Simulation summary

isolated Cr atom on suspended single-layer h-BN with a V_B defect whose 3 nearest-neighbour atoms are replaced by O / r²SCAN+rVV10 (remark: not checked against measurements; assumes that the spin changes freely) / barrier to cross the sheet from its landing position 2.47 eV